DFT results

HSE06 gives Ba2PN3 in No. 64 a computed least direct gap of 2.49 eV and a computed band gap with spin-orbit coupling of 2.49 eV.
r2SCAN predicts that Sr7Mg16CrO24 in No. 8 has a volume of 12.2 Å³ per atom.
r2SCAN predicts that AgPd3O4 in No. 223 has a magnetic moment of 0.06 μB per atom.
r2SCAN predicts that a (001)-oriented surface of DyPdIn5 in No. 123 has a surface energy of 0.87 J/m².
HSE06 gives Cu12RuO4(PO4)3 in No. 8 a computed band gap of 0.76 eV.
r2SCAN0 gives Sc8SbSi7O28 in No. 8 (remark: the magnetic order is undecided) a largest atomic moment of 0.18 μB and a magnetisation of 0.02 T.
r2SCAN gives SmBN2 in No. 167 a density of 6.66 g/cm³ and an energy above competing phases of -33 meV/atom. In the lab, it shows a density of 6.65 g/cm³ (rhombohedral, X-ray density, XRD).
the study of adsorption in HSE06 (starting from r2SCAN's structures) gives a (110)-oriented surface of AgMg2GaS4 in No. 31 (slab: large) an adsorption energy of CO by HSE06 of -0.46 eV.
r2SCAN gives Gd2FeNi in No. 194 a formation energy of -0.10 eV per atom.
r2SCAN+D4 gives CdBi in No. 12 a computed band gap of 0.00 eV.
r2SCAN+rVV10 predicts that InSbSe in No. 11 has a volume of 30.6 Å³ per atom.
r2SCAN predicts that Rb3AuSn4 in No. 59 has a density of 4.84 g/cm³, an energy above competing phases of -46 meV/atom and a cohesive energy of 2.71 eV/atom.
the study of a defect in HSE06 (with r2SCAN's lattice and size correction) predicts that v_Zn in double perovskite Sr2ZnWO6 in No. 14 has a defect's donor level by HSE06, below the conduction-band bottom of 3.46 eV, a defect's acceptor level by HSE06, above the valence-band top of 1.21 eV and a defect's deepest level by HSE06, from the nearer band edge of 1.21 eV.
r2SCAN predicts that TaVO5 in No. 85 has a bulk modulus of 53 GPa.
r2SCAN predicts that a (101)-oriented surface of Nb3WMo6 in No. 11 has a surface energy of 3.30 J/m².
r2SCAN gives the (101) surface of Pr2NiGa12 in P4/nbm (no spin) a surface energy of 0.91 J/m².